DFT results

NaIrS2 in Fd-3m
functional: r2SCAN+rVV10
net magnetic moment μ: 0.00 μB per atom

orthorhombic CuSrO2
functional: PBE
net magnetic moment μ: 0.00 μB per atom

W2O3Cl4 in C2/m
functional: r2SCAN+D4
net magnetic moment μ: 0.00 μB per atom

Be2Tc in Fd-3m
functional: r2SCAN
net magnetic moment μ: 0.00 μB per atom

barium tellurite (BaTeO3) in R3m
functional: r2SCAN+rVV10
net magnetic moment μ: 0.00 μB per atom

CuVO2F2 in Cmcm
functional: r2SCAN+rVV10
net magnetic moment μ: 0.00 μB per atom

Ni7Zn9 in P4/mmm
functional: r2SCAN
net magnetic moment μ: 0.00 μB per atom

ZrCsSCl7 in P1
functional: r2SCAN+rVV10
net magnetic moment μ: 0.00 μB per atom

Ca2GeH2 in I4/mmm
functional: r2SCAN+rVV10
net magnetic moment μ: 0.00 μB per atom

AgLiTe in P63mc
functional: r2SCAN+rVV10
net magnetic moment μ: 0.00 μB per atom

Pb2Ba in P-3m1
functional: r2SCAN+rVV10
net magnetic moment μ: 0.00 μB per atom

Mg2ScY in Fm-3m
functional: r2SCAN
net magnetic moment μ: 0.00 μB per atom

TiZrBa2S6 in P21/c
functional: r2SCAN+rVV10
net magnetic moment μ: 0.00 μB per atom

V2BaTl2Rb2O8 in R-3m
functional: r2SCAN+rVV10
net magnetic moment μ: 0.00 μB per atom

Ru3ScSi2 in P6/mmm
functional: r2SCAN
remark: the magnetic order is undecided
net magnetic moment μ: 0.16 μB per atom

PdY in Cmcm
functional: r2SCAN
net magnetic moment μ: 0.00 μB per atom

Ag3GeS3Cl in Cmc21
functional: r2SCAN+rVV10
net magnetic moment μ: 0.00 μB per atom

PbMgLa in I4/mmm
functional: r2SCAN+rVV10
net magnetic moment μ: 0.00 μB per atom

CaPb2AuO6 in Cmmm
functional: PBEsol
net magnetic moment μ: 0.00 μB per atom

Sr2Se2S in I41md
functional: r2SCAN+rVV10
net magnetic moment μ: 0.00 μB per atom

PtSbP in Pca21
functional: r2SCAN
net magnetic moment μ: 0.00 μB per atom

VMnCo3Sn in C2/m
functional: r2SCAN
remark: the magnetic order is undecided
net magnetic moment μ: 0.00 μB per atom

RbSbB6O12 in P213
functional: r2SCAN+rVV10
net magnetic moment μ: 0.00 μB per atom

NaAuS2H2 in P-1
functional: r2SCAN+rVV10
net magnetic moment μ: 0.00 μB per atom

AgY2LiO4 in C2
functional: r2SCAN
net magnetic moment μ: 0.00 μB per atom

SnZnAcH in P3m1
functional: r2SCAN
net magnetic moment μ: 0.00 μB per atom

CoAs2O6 in P-31m
functional: r2SCAN
net magnetic moment μ: 0.00 μB per atom

NiZnO2 in R-3m
functional: r2SCAN+U
net magnetic moment μ: 0.00 μB per atom

ReIrCs2O8 in I-42m
functional: r2SCAN
net magnetic moment μ: 0.00 μB per atom

Ga2Pt2MgGe in P-4m2
functional: r2SCAN
net magnetic moment μ: 0.00 μB per atom

V2ZrO6I2 in P-3m1
functional: r2SCAN
net magnetic moment μ: 0.00 μB per atom

OsRu2NbLu2 in P4/mmm
functional: r2SCAN
net magnetic moment μ: 0.00 μB per atom